Simulation summary

HSE06 run on LiYFeH6 (F-43m) finished: computed band gap E_g = 3.97 eV
AMSET (r2SCAN's bands fitted to HSE06's, with spin-orbit coupling) run on PtN2 (platinum pernitride) (Pa-3, no. 205), temperature: 600, bands: hse06, carriers: electrons, doping: 21 finished: Fröhlich scattering fraction for electrons in the impurity-free crystal at 600 K = 36 %, Fröhlich scattering rate for electrons in the pristine material at 600 K = 13.6 per ps, n-type conductivity calculated with AMSET at 600 K and a carrier density of 10²¹ cm⁻³ = 5221 S/cm, AMSET n-type Seebeck coefficient at 10²¹ cm⁻³ and 600 K = -225 μV K⁻¹
r2SCAN run on GeC3Cl (P-3m1) finished: cell volume per atom = 18.4 A^3/atom
r2SCAN run on CdSb2O4 (P42/mbc, no. 135) finished: volumetric mass density = 5.58 g/cm³, energy above the convex hull of competing phases = 5 meV/atom, atomisation energy per atom = 3.85 eV atom⁻¹